HSE06 ΔSCF on r²SCAN+rVV10 geometries run on a-Al2O3 functionalized with OH at 7.2 groups/nm², Si atom (bonded to O and 3 C) of intact adsorbed SiMe3(OMe), coverage 0.90 per nm² (remark: not checked against measurements; one small patch, and a learned potential made the glass; the surface is metastable, as it has a lower form) finished: core-level Si 2p3/2 binding-energy shift (relative to Si bonded to O and 3 C in gaseous SiMe3(OMe)) = 0.51 eV